Calculated properties

r2SCAN+rVV10 predicts that a vacuum-separated HfO2 (110) slab containing 8 cation planes and constructed from the non-centrosymmetric orthorhombic structure (space group Pca2_1) (polarization along c, NH substituted for O on both surfaces, 1 per surface per 36 Å² cell) (remark: not checked against measurements; sensitive to the arrangement of H; the k-mesh can miss a band edge) has an ionisation energy I (mean of top and bottom faces) of 5.54 eV, an EA (average of both surfaces) of 1.48 eV and a theoretical band-gap energy (counting any surface states) of 4.1 eV. one-shot HSE06 on r2SCAN+rVV10 orbitals and geometries predicts that an isolated TiO2(001) slab of 6 cation layers cleaved from bulk anatase (I41/amd) (2×2 in-plane cell, uptake of 1 H2O per face per 57 Å²) (remark: not checked against measurements; sensitive to the arrangement of H; the k-mesh can miss a band edge) has an ionisation energy I (mean of top and bottom faces) of 7.68 eV. r2SCAN+rVV10 gives a free-standing (-111) slab of monoclinic (P21/c) ZrO2 with 8 cation layers (uncovered surfaces) (remark: not checked against measurements; the k-mesh can miss a band edge) an ionisation energy I (mean of top and bottom faces) of 6.85 eV, an EA (average of both surfaces) of 2.99 eV and a theoretical band-gap energy (counting any surface states) of 3.9 eV. r2SCAN+rVV10 gives an unsupported (101) nanosheet comprising 8 cationic layers of t-Hf0.5Zr0.5O2 (P42/nmc) (alternating Hf/Zr planes, 2 F substituting for each of 4 O per 45 Å² per side, indexed to a 3.6 × 3.6 × 5.2 Å cell) (remark: not checked against measurements; the film left that phase as it relaxed, and what it became depends on the search; the k-mesh can miss a band edge) an ionization potential (IP) at the face with the higher vacuum level of 8.65 eV, an IP (surface with the lower vacuum level) of 8.30 eV, an electron affinity (EA) at the higher-vacuum-level face of 4.79 eV, an electron affinity χ at the face with the lower vacuum level of 4.44 eV and a theoretical band-gap energy (counting any surface states) of 3.9 eV.